First-principles data

Formula  Method  Remark  Decadic logarithm of the reaction rate constant in cm³ per molecule per second at 100 °C in the high-pressure limit  Decadic logarithm of the reaction rate constant in cm³ per molecule per second at 200 °C in the high-pressure limit  Decadic logarithm of the reaction rate constant in cm³ per molecule per second at 300 °C in the high-pressure limit  Decadic logarithm of the reaction rate constant in cm³ per molecule per second at 400 °C in the high-pressure limit
gas-phase formation of Zn(NH₂NH)(C₂H₅) and C₂H₆ from Zn(C₂H₅)₂ and N₂H₄ by protonolysis  transition-state theory with Eckart tunneling on CCSD(T)//ωB97X-D3(BJ)  the same calculation in ωB97M-V missed its lab check on rates; its basis overbinds saddles with such heavy atoms, so the barrier is probably too low  -26.5  -24.2  -22.5  -21.3